In$_{2}$Ga$_{2}$STe$_{3}$ (P3m1, no. 156), biaxially strained by -1.5% in the (0001) plane
functional: HISS
theoretical direct gap E$_{g}$,dir: 1.467 eV

intermetallic Mn$_{2}$AlPb (I4mm, no. 107)
functional: PBEsol
K$_{0}$: 125 GPa